## Ge1 O12 Si3 Zn4 (P1̄), under 5 GPa
DFT-PBEsol results
atomic volume: 8.4 A^3/atom